First-principles data

Q: What does r2SCAN+rVV10//rev-vdW-DF2 give for an atomic Cl adsorbate on the Si termination of TaSi2(10-12) after preadsorption of Br to an areal density of 7.9 atoms/nm² (1.53 nm² cell) (remark: the same calculation in rev-vdW-DF2 missed its lab check on clean surfaces; the surface itself rearranges; the layer rearranges into a lower form than its reference; may include a further rebuilding of the surface)?
A: The Ead (negative = bound) is -2.80 eV and the adsorption energy relative to that on the clean surface (positive = destabilized) is 0.92 eV.

Q: What does DLPNO-CCSD(T)/CBS//B3LYP-D4 plus ωB97M-V/SMD solvation with no outer waters give for the aqueous half-reaction [AsO2(HPO4)(OH)]²⁻ + 2 H⁺ + 2 e⁻ ⇌ [As(PO4)(OH)2]²⁻ + H2O (ligand, in any protonation state: phosphate) (remark: the same calculation in ωB97M-V/SMD missed its lab check; the method's mean absolute error on like measurements is 0.29 V)?
A: The standard electrode potential relative to the standard hydrogen electrode (SHE) is 0.51 V.

Task: estimate the HISS result for As on B's site in cubic BAs [F-43m] (net spin 1 μB at charge +1 and 0 μB at charge 0).
Answer: mass-weighted displacement ΔQ between charge states +1 and 0 0.70 amu^½ Å and maximum displacement of any atom between the q = +1 and q = 0 geometries 0.04 angstrom

Q: What does HSE06 give for P_In defect near the interface between Al2O3 and In-terminated InP(001) (0.9 Å into the InP from interface 1, the upper cation-terminated (001) face of InP against Al2O3, at a site bonded to 2 O + 2 P) (remark: one site in one model; this method missed its lab check)?
A: The isotropic P-31 hyperfine coupling of the atom with the most spin at charge state -1 is 1177.2 MHz.

Task: estimate the r2SCAN on HSE06 geometries result for an iron substitutional on magnesium in MgO (magnesia) (charge -1, spin 3/2, about D2h symmetry, nucleus: O with 5 Mg at 2.01 to 2.09 Å and 1 Fe at 2.22 Å, 2.22 Å from the atom with the most spin, mean of 2 alike) (remark: in a test radical the isotropic part was over 25% off the all-electron value).
Answer: ¹⁷O hyperfine coupling (Axx + Ayy + Azz)/3 -11.5 MHz and ¹⁷O anisotropic HFCC A_aniso (A∥ = A_iso + 2A_aniso) -1.48 MHz

Q: What does r2SCAN+rVV10 give for a Cl atom (in ClMoO2; bonded to Mo) of reacted MoO2Cl2 (split into ClMoO2 (on Si) and Cl (on Si)) on bare Si(100), with buckled dimers (p(2×2)) (coverage 0.85 per nm²) (remark: other products may be lower)?
A: The interatomic distance between bonded Cl and Mo atoms is 2.25 angstrom and the height above the topmost non-hydrogen atom of the adsorbate-free surface is 3.3 angstrom.

Q: What does CCSD(T)//ωB97X-D3(BJ) give for the gas-phase dissociative ionization e⁻ + SnCl3(SMe) → SnCl2(SMe)⁺ + Cl + 2 e⁻ (remark: not checked against measurements)?
A: The minimum energy thermochemically required for the reaction at 0 K is 11.45 eV.

Q: What does HSE06 on r2SCAN geometries give for an O atom (bonded to 4 In; 2.59 Å from the defect) at interstitial H (charge -1; as H on metal; nearest metals In at 1.9 Å, In at 1.9 Å, In at 2.5 Å, In at 3.1 Å and In at 3.4 Å) in non-crystalline In-Zn oxide of metal composition In:Zn = 2:1 (remark: such values missed their lab check; a learned potential made the glass; the structure isn't a minimum in HSE06; usually not the lowest form at this charge; includes a lasting rearrangement of the glass)?
A: The nuclear quadrupole coupling constant C_Q of ¹⁷O is 3.25 MHz.

Task: estimate the r2SCAN+rVV10//rev-vdW-DF2 result for BH3* → BH2* + H* on Rh(100) (remark: the same calculation in rev-vdW-DF2 missed its lab check).
Answer: ETS − EIS, with the adsorbed reactant as initial state 0.01 eV and TS energy vs. gas-phase reactant -3.26 eV

Task: estimate the RPBE ΔSCF on r2SCAN+rVV10 geometries result for a C atom (bonded to H and 2 C; one of 2 alike) of intact adsorbed (benzene)(1,3-cyclohexadiene)ruthenium on 0.5 ML O(3-fold hollow)/Mo(110)-(2×1) (coverage 0.89 per nm²) (remark: not checked against measurements; partly dissociated, with a bond stretched by over 18%; at best metastable, as a reacted form is lower).
Answer: core-level C 1s binding-energy shift (relative to C bonded to H, 2 C and Ru in gaseous Ru(C6H6)(chd), a mean over 6 such atoms, after adding the adsorbate-free surface's work function) -1.51 eV

Task: estimate the DD-r2SCAN result for the complex formed by antisite gallium on the arsenic sublattice and a tellurium substitutional on arsenic in GaAs (gallium(III) arsenide) (in its lowest form at each charge).
Answer: lowest eigenvalue of the elastic dipole tensor in charge state 0 (positive for lattice expansion) 3.8 eV, intermediate eigenvalue of the elastic dipole tensor in charge state 0 (positive for lattice expansion) 9.8 eV and largest principal value of the elastic dipole tensor in charge state 0 (positive for lattice expansion) 10.3 eV

Q: What does r2SCAN give for Ti_Hf point defect in a-HfO2 sandwiched by Ru(0001) contacts (2.8 Å from the electrode's outer plane at interface 1, at a site bonded to 5 O + 3 Ru, 10.5×10¹³ per cm²) (remark: one site in one model)?
A: The Bader electrons gained by the electrode from the defect is -0.09, the nearest-neighbour distance of the Ti atom (Ti–O) is 1.810 angstrom and the net Bader charge of the Ti atom is 2.06 e.

Q: What does r2SCAN on r2SCAN+rVV10 geometries give for intact adsorbed HfI4 on amorphous Si2N2O surface bearing 1.7 NH2, 3.4 OH and 3.4 NH nm⁻² (coverage 0.85 per nm²) (remark: one small patch, and a learned potential made the glass; the surface is metastable, as it has a lower form; a bond of the surface opens)?
A: The E_vac(with adsorbate) − E_vac(without adsorbate) is 1.86 eV.

Q: What does PBE0-D3(BJ)//ωB97X-D3(BJ) give for the gas-phase silylation Mo(CH2CHCH2)Cp(CO)2 + SiHCl3 → Mo(SiCl3)Cp(CO)2 + CH3CHCH2 (remark: not checked against measurements; DFT didn't confirm the whole path; part of the path wasn't followed, so the barrier may be higher)?
A: The H(TS) − ΣH(isolated reactants) at 298 K for the singlet path is 72.4 kJ/mol.

Q: What does ωB97M-V/C-PCM//B3LYP-D4 give for the aqueous cleavage of the Si-N bond of Si(NH2)(OH)2-NHSiH3 (a cluster model of silicon nitride) by H2PO4⁻ (3 further explicit waters, etchant at 1 mol/L, associative path) (remark: this method missed its lab check; probably overstates the barrier, as another protonated group would leave first; ωB97M-V's Si-N barriers are far below those from measured etch rates)?
A: The Gibbs energy of activation at 25 °C taken as the largest increase from the reactants or any preceding minimum is 46.2 kJ/mol and the log10 of the pseudo-first-order Eyring rate constant per bond in s⁻¹ at 25 °C and 1 mol/L etchant is 4.7.

Task: estimate the PBEsol result for the band of the rock of SiH3 bonded to O (2 modes per cell) at the reacting site before the step O-H* + O-SiH3* → (O)2SiH2* + H2 (earlier: SiH3(NiPr2) binds at O-H and loses NiPr2 as HNiPr2) on a-InGaZnO4 surface at a coverage of 6.9 OH/nm² (1.2 nm² cell) (remark: not checked against measurements; one small patch, and a learned potential made the glass).
Answer: infrared intensity per cell for polarization perpendicular to the surface 29 km/mol

Task: estimate the CCSD(T)//ωB97X-D3(BJ) result for gaseous SnMe3(NSi2H6) (name: (disilylamido)trimethyltin) (remark: not checked against measurements).
Answer: IP_vert 8.98 eV and adiabatic ionization energy (AIE) 8.42 eV

Task: estimate the r2SCAN result for an O atom (bonded to 3 Ga at 1.87 to 1.93 Å) in non-crystalline In-Ga oxide of metal composition In:Ga = 1:5 (defect-free, quenched sample 8) (remark: such values missed their lab check; a learned potential made the glass).
Answer: nuclear quadrupole coupling constant C_Q of ¹⁷O 7.28 MHz and quadrupolar asymmetry 0.47

Task: estimate the r2SCAN on r2SCAN+rVV10 geometries result for a free-standing (010) slab of polar orthorhombic (Pca21) ZrO2 with 6 cation layers (polar axis c, 2×1 cell, bare, doped with 2 Al for Zr and 1 O vacancy per 54 Å² cell, dopants in the middle layers) (remark: not checked against measurements; the doped film is only metastable; includes a rearrangement of a face).
Answer: Al solution energy referenced to α-Al2O3 and m-ZrO2 0.614 eV per Al and absolute difference in vacuum-level step between the doped and undoped films 0.04 eV

Q: What does r2SCAN give for the complex formed by a boron substitutional on gallium and the nitrogen self-interstitial in GaN (gallium(III) nitride) (charge +3, Cs symmetry, local vibrational mode: the 11th highest of 13, in a phonon gap) (remark: its lab check passed, but had no case like this)?
A: The harmonic wavenumber ν̃ is 377 cm-1, the harmonic frequency ω with nitrogen-15 substituted for the defect's nitrogen-14 atom is 375 cm-1 and the mode wavenumber in the harmonic approximation (defect B as B-10 rather than B-11) is 379 cm-1.

Task: estimate the r2SCAN result for an additional H atom in a-Ti42C17N41 (mean over cells, most stable site half filled in equilibrium with ideal H2 gas) (remark: not checked against measurements; a learned potential made the glass).
Answer: decimal logarithm of the gas-phase pressure in bar at 25 °C -7.1, decimal logarithm of the gas-phase pressure in bar at 100 °C -4.3 and decimal logarithm of the gas-phase pressure in bar at 400 °C 0.8

Task: estimate the RPBE on r2SCAN geometries result for La impurity in cubic TiC (titanium monocarbide) [Fm-3m] (rich limits set by the pure elements or spontaneous vacancies, ignoring other compounds) (remark: the same calculation in r2SCAN missed its lab check; this route is in doubt).
Answer: equilibrium activation energy Q for diffusion via Ti vacancies in the Ti-rich limit, measured from its lowest-energy site 5.87 eV and activation energy for Ti-vacancy-mediated diffusion at equilibrium under C-rich conditions, referenced to the most stable site 5.37 eV

Q: What does LAK on r2SCAN geometries give for an O atom (bonded to 1 In and 2 Zn; 3.90 Å from the defect) at an O vacancy holding two H (charge 0; as two H on metals; the missing O was bonded to 2 Ga and 1 Zn; nearest metals Ga at 1.8 Å, Ga at 2.4 Å, Zn at 2.6 Å, Ga at 3.0 Å and Ga at 3.6 Å) in a-InGaZnO (In:Ga:Zn = 1:4:1) (remark: such values missed their lab check; a learned potential made the glass; includes a lasting rearrangement of the glass)?
A: The nuclear quadrupole coupling constant C_Q of ¹⁷O is 3.88 MHz.

Q: What does G0W0@ωB97X-D3(BJ)//ωB97X-D3(BJ) give for gaseous Si(OMe)3(StBu) (name: (tert-butanethiolato)trimethoxysilane)?
A: The vertical ionization energy from occupied level 7 (counted from the HOMO, degenerate levels as one) is 12.1 eV, the vertical ionization energy from occupied level 8 (counted from the HOMO, degenerate levels as one) is 12.1 eV, the vertical ionization energy from occupied level 9 (counted from the HOMO, degenerate levels as one) is 12.7 eV, the vertical ionization energy from occupied level 10 (counted from the HOMO, degenerate levels as one) is 13.1 eV, the vertical ionization energy from occupied level 11 (counted from the HOMO, degenerate levels as one) is 13.9 eV and the vertical ionization energy from occupied level 12 (counted from the HOMO, degenerate levels as one) is 15.1 eV.